Simulation summary

| Crystal | Symmetry | System | Method | Strain energy [meV/atom] | Longitudinal stress in uniaxial tension (+) or compression (−) [GPa] |
|---|---|---|---|---|---|
| orthorhombic CdSeO₄ | #63 | +1.5% uniaxial strain along [100] | r2SCAN | 0.966 | 1.442 |
| Ruddlesden–Popper Sr₃Ti₂O₇ | #139 | -0.8% uniaxial strain along [110] | PBE | 0.644 | -1.780 |
| TiVO4 | P-421m | +2% uniaxial strain along [110] | PET-OMat-S (machine-learned potential) | 4.684 | 7.066 |
| monoclinic Ga₃AlO₆ | #8 | -1% uniaxial strain along [001] | LDA | 0.750 | -2.379 |